Simulation summary

Ge on Ga's site with added H near the interface of SiO2 on the polar faces of GaN (Ga-face GaN(0001)/SiO2, interface no. 1, 3.2 Å on the GaN side) was studied in HSE06 (remark: one site in one model; not checked against measurements), where its H binding energy (positive if bound) relative to interstitial H 4.8 Å into GaN, Fermi level at the GaN VBM equals 0.21 eV, its binding energy (positive if bound) relative to interstitial H 4.8 Å into the GaN, Fermi level at mid-gap of GaN equals 0.21 eV and its energy gained by moving H from an interstitial site 4.8 Å into GaN to the bound site, EF at the conduction-band edge of GaN equals -0.04 eV.